| compound | case | method | remark | Fermi-referenced W 4f7/2 XPS binding energy calibrated to a single measured peak [eV] | binding energy offset of the tungsten 4f7/2 photoemission peak from the substrate's own peak [eV] |
|---|---|---|---|---|---|
| bare W(110) | surface W atom (bonded to 10 W, and to Cl of the adsorbate; level with the adsorbate-free surface's top heavy atom; one of 2 alike) beside reacted MoO2Cl2 (split into ClMoO2 (on W) and Cl (on W)), coverage 0.88 per nm² | RPBE ΔSCF on r2SCAN+rVV10 geometries | its lab check passed, but had no case like this; other products may be lower | 31.22 | -0.17 |